Boltzmann equation in PET-MAD, on a structure that the potential relaxed and DFT didn't predicts that Li2Mg2W2O9 [No. 165] (temperature: 300) has a direction-averaged lattice thermal conductivity at 300 K from the phonon BTE with a machine-learning interatomic potential of 2.96 W/(m·K), a largest principal value of the lattice thermal conductivity tensor at 300 K (machine learning interatomic potential, phonon BTE) of 3.22 W/(m·K), a smallest principal value of the MLIP-based BTE lattice thermal conductivity tensor at 300 K of 2.44 W/(m·K), a max/min LTC anisotropy at 300 K (MLIP-BTE) of 1.32, an average lattice thermal conductivity without isotope scattering at 300 K from the Boltzmann transport equation with a machine-learned interatomic potential of 3.02 W/(m·K) and an average phonon broadening relative to mode frequency at 300 K from the BTE with a machine-learning force field of 3.35 %.
DFT (r2SCAN) gives MgAl2S4 [Fd-3m] a formation enthalpy of -1.39 eV/atom.
Boltzmann equation in r2SCAN predicts that chalcopyrite copper aluminum sulfide [No. 122] has a coherence fraction κC/(κP + κC) at 300 K from r2SCAN BTE calculations of 1.81 %, a ratio of maximum to minimum directional lattice thermal conductivity at 300 K from the Boltzmann transport equation with the r2SCAN functional of 1.03, a smallest principal value of the lattice thermal conductivity tensor at 300 K from the Boltzmann transport equation with r²SCAN of 6.90 W/(m·K), an average frequency-normalised phonon broadening at 300 K at the r2SCAN level of 2.4 % and a directionally averaged lattice contribution to the thermal conductivity at 300 K (DFT, r2SCAN) of 7.05 W/(m·K).
DFT (r2SCAN) predicts that Mg2Sn2AsP3 [C2] has an electronic contribution to the dielectric constant from r2SCAN of 8.45.
r2SCAN, from the optical spectrum gives ThAl4Si2 [No. 65] an intraband plasma frequency of 5.45 eV.
DFT (r2SCAN) gives the (20-1) surface of Zr8C2N3 [C2/m] a work function of 3.37 eV.
DFT-PBEsol gives RuBe4(010) surface [No. 63] a surface formation energy of 2.33 J m-2.
DFT (r2SCAN) gives Sc2Ti6O [P-3m1] a calculated density of 4.26 g/cm^3, a formation energy ΔEcp relative to the most competing phases of 106 meV/atom, a cohesive energy (E_coh) of 4.94 eV/atom and a DOS at the Fermi level of 0.83 per eV per atom.
r2SCAN+rVV10 predicts that Mg3In2S6 [No. 146] has a calculated smallest direct band-gap energy Eg,dir of 2.06 eV.
r2SCAN, with independent particles gives quadruple perovskite SmCu3Fe4O12 a k_film(365 nm) of 1.52 and a real part of the film's complex refractive index at 365 nm of 1.88.
hybrid DFT (HSE06) gives AlBN2 [No. 26] a formation enthalpy of -1.13 eV/atom.
DFT (r2SCAN) predicts that zinc-blende cadmium selenide(110) surface [No. 216] has a surface formation energy of 0.37 J m-2.